1. rock-salt ScO (211) surface: r²SCAN E_surf 1.21 J m⁻²
2. Nb12SnGe3 (P-1), (100) surface: r²SCAN E_surf 1.91 J m⁻²
3. LiBeSb (F-43m), (331) surface: r2SCAN+rVV10 E_surf 0.95 J m⁻²
4. tetragonal F4 O1 W1 (100) surface (I4, tetragonal): r2SCAN+rVV10 E_surf 0.17 J m⁻²
5. orthorhombic Bi1 La1 O2 Se1 (010) surface (Cmcm, orthorhombic): r²SCAN E_surf 0.77 J m⁻²
6. monoclinic O12 Sn5 Ti1 (100) surface (Pc, monoclinic): r²SCAN E_surf 1.39 J m⁻²
7. Al3Si9O3N13 (P63/m), (10-10) surface: r²SCAN E_surf 2.12 J m⁻²
8. tetragonal Ge1 Mg6 Sb1 (001) surface (P4/nmm, tetragonal): r²SCAN E_surf 0.76 J m⁻²
9. rhombohedral Cr1 In1 O3 (0001) surface (R-3, rhombohedral): r²SCAN E_surf 1.28 J m⁻²
10. trigonal Be1 Cr2 Si3 (11-22) surface (P3_112, trigonal): r²SCAN E_surf 1.95 J m⁻²
11. cubic In2 Mg1 S4 (100) surface (Fd-3m, cubic): r²SCAN (remark: may be polar) E_surf 0.76 J m⁻²
12. triclinic Ga8 Se5 Te7 (01-1) surface (P1, triclinic): r2SCAN+rVV10 E_surf 0.45 J m⁻²
13. Cu6AlSi (Pmm2), (010) surface: r²SCAN E_surf 1.19 J m⁻²
14. tetragonal Au1 Cu2 Hf3 Zr3 (110) surface (I4mm, tetragonal): r²SCAN E_surf 1.94 J m⁻²
15. monoclinic Ga2 Rb1 Te3 Tl1 (001) surface (P2/m, monoclinic): r2SCAN+rVV10 E_surf 0.30 J m⁻²
16. AcHO (F-43m), (111) surface: r²SCAN (remark: may be polar) E_surf 0.93 J m⁻²
17. monoclinic As1 Cs3 Te3 (110) surface (P2_1/c, monoclinic): r2SCAN+rVV10 E_surf 0.20 J m⁻²
18. CuAlS2 (Pna21), (110) surface: r²SCAN (remark: may be polar) E_surf 0.69 J m⁻²
19. trigonal B1 F7 S1 (01-11) surface (P3_1, trigonal): r2SCAN+rVV10 (remark: perhaps lowered by a distortion) E_surf 0.30 J m⁻²
20. Fe3Ni (P4/mmm), (101) surface: r²SCAN E_surf 2.51 J m⁻²
21. trigonal As6 Co3 Fe2 Na1 Ti3 W2 (11-20) surface (P3m1, trigonal), spin-unpolarized: r²SCAN E_surf 1.89 J m⁻²
22. rhombohedral H2 N1 O1 Sr4 (01-15) surface (R-3m, rhombohedral): r2SCAN+rVV10 E_surf 0.41 J m⁻²
23. orthorhombic Mo1 S2 Te2 W1 (110) surface (Pmn2_1, orthorhombic): r2SCAN+rVV10 E_surf 0.62 J m⁻²
24. DyS2 (P21/c), (11-2) surface: r2SCAN+rVV10 E_surf 0.83 J m⁻²